DFT (PBE) run on InGa2PSb2 [P3m1], neutral P vacancy, 24-atom cell finished: mean outward relaxation of the nearest neighbours around the defect = -0.140 Å, max. displacement of host atoms = 0.980 Å
DFT (PBEsol) run on Zn2SSe [P-4m2], neutral S vacancy, 32-atom cell finished: mean outward relaxation of the nearest neighbours around the defect = -0.240 Å, max. displacement of host atoms = 0.589 Å
DFT (PBE) run on C2Si [P3m1], neutral C vacancy defect (Vac_C) (site 1 of 4), -1.2% biaxial strain in the (0001) plane (cubic {111}), 24-atom supercell finished: mean outward relaxation of the nearest neighbours around the defect = 0.210 Å, max. displacement of host atoms = 0.329 Å
DFT (PBEsol) run on Ge7C [C2/m], neutral Ge vacancy defect (Vac_Ge) (site 1 of 5), supercell of 32 atoms (remark: doubtful: the result may have an error that comes from the set-up or the analysis) finished: mean outward relaxation of the nearest neighbours around the defect = 0.525 Å
DFT (PBEsol) run on ordered Mg0.2Zn0.8O [Imm2], neutral Zn vacancy defect (Vac_Zn) (site 1 of 2), supercell of 30 atoms finished: mean outward relaxation of the nearest neighbours around the defect = 0.211 Å, max. displacement of host atoms = 0.248 Å
DFT (r2SCAN) run on Ti3Nb2CN4 [Cm], neutral N vacancy defect (Vac_N) (site 3 of 4), supercell of 30 atoms finished: mean outward relaxation of the nearest neighbours around the defect = 0.078 Å, max. displacement of host atoms = 0.117 Å
DFT (PBEsol) run on SiGe3N4O2 [P1], neutral Ge vacancy defect (Vac_Ge) (site 1 of 3), supercell of 30 atoms finished: mean outward relaxation of the nearest neighbours around the defect = 0.059 Å, max. displacement of host atoms = 0.214 Å
DFT (LDA) run on In3P2As [P3m1], neutral In antisite on the P site (In_P) (site 2 of 4), supercell of 36 atoms finished: mean outward relaxation of the nearest neighbours around the defect = 0.169 Å, max. displacement of host atoms = 0.214 Å
DFT (PBE) run on calcium lead telluride CaPbTe2 [P4/mmm], neutral Pb antisite on the Ca site (Pb_Ca), supercell of 32 atoms finished: mean outward relaxation of the nearest neighbours around the defect = 0.042 Å, max. displacement of host atoms = 0.043 Å
DFT (PBE) run on hafnium tungsten nitride HfWN2 [P-6m2], neutral Hf vacancy defect (Vac_Hf), supercell of 36 atoms finished: mean outward relaxation of the nearest neighbours around the defect = 0.055 Å, max. displacement of host atoms = 0.076 Å
DFT (PBE) run on indium aluminum oxide InAlO3 [R3c], neutral In antisite on the Al site (In_Al), supercell of 40 atoms finished: mean outward relaxation of the nearest neighbours around the defect = 0.163 Å, max. displacement of host atoms = 0.198 Å
DFT (PBE) run on TiW7 [P2/m], neutral W vacancy (site 3 of 4), 32-atom cell finished: mean outward relaxation of the nearest neighbours around the defect = -0.042 Å, max. displacement of host atoms = 0.062 Å
DFT (PBEsol) run on Zr4InAlN2 [P-6m2], neutral In vacancy, under -2% of biaxial strain in the (0001) plane, 32-atom cell finished: mean outward relaxation of the nearest neighbours around the defect = -0.009 Å, max. displacement of host atoms = 0.036 Å
PBE+D3(BJ) run on TiSnS3Se [P3m1], neutral S vacancy defect (Vac_S) (site 3 of 3), supercell of 24 atoms finished: mean outward relaxation of the nearest neighbours around the defect = 0.281 Å, max. displacement of host atoms = 0.286 Å
DFT (PBEsol) run on cobalt(II) fluoride (CoF2) [P4_2/mnm], neutral Co vacancy defect (Vac_Co), 24-atom simulation cell, -1.6% equibiaxial strain parallel to (001) finished: mean outward relaxation of the nearest neighbours around the defect = 0.216 Å, max. displacement of host atoms = 0.256 Å
DFT (PBEsol) run on MgCdF4 [P4/mmm], neutral Mg-on-Cd antisite, 24-atom cell finished: mean outward relaxation of the nearest neighbours around the defect = -0.100 Å, max. displacement of host atoms = 0.103 Å
DFT (PBE) run on Cd2ZnSeSTe [Pmm2], neutral Zn antisite on the Cd site (Zn_Cd) (site 1 of 4), supercell of 24 atoms finished: mean outward relaxation of the nearest neighbours around the defect = -0.160 Å, max. displacement of host atoms = 0.169 Å
rev-vdW-DF2 run on Sc2Ge2Te5 [P-3m1], neutral Te vacancy defect (Vac_Te) (next to 3 Ge and 3 Sc), supercell of 36 atoms finished: mean outward relaxation of the nearest neighbours around the defect = -0.198 Å, max. displacement of host atoms = 0.576 Å
DFT (r2SCAN) run on SnGe2SiO8 [P2], neutral O vacancy defect (Vac_O) (next to 2 Ge and 1 Sn), supercell of 24 atoms finished: mean outward relaxation of the nearest neighbours around the defect = -0.052 Å, max. displacement of host atoms = 0.169 Å
DFT (r2SCAN) run on In4PAsSb2 [R3m], neutral As vacancy, 32-atom cell finished: mean outward relaxation of the nearest neighbours around the defect = -0.260 Å, max. displacement of host atoms = 0.927 Å
DFT (PBE) run on theta-alumina, neutral O vacancy defect (Vac_O) (site 2 of 3), supercell of 60 atoms finished: mean outward relaxation of the nearest neighbours around the defect = -0.070 Å, max. displacement of host atoms = 0.146 Å
DFT (PBEsol) run on PbSiC2 [P3m1], neutral Si vacancy defect (Vac_Si) (site 1 of 2), supercell of 32 atoms finished: mean outward relaxation of the nearest neighbours around the defect = 0.225 Å, max. displacement of host atoms = 0.388 Å
DFT (PBEsol) run on Ca4In4SbAs3 [R3m], neutral Ca vacancy defect (Vac_Ca) (site 2 of 2), supercell of 24 atoms finished: mean outward relaxation of the nearest neighbours around the defect = 0.019 Å, max. displacement of host atoms = 0.194 Å
DFT (PBEsol) run on Zr4Al2CO [P-3m1], neutral Al vacancy defect (Vac_Al), supercell of 32 atoms finished: mean outward relaxation of the nearest neighbours around the defect = -0.006 Å, max. displacement of host atoms = 0.100 Å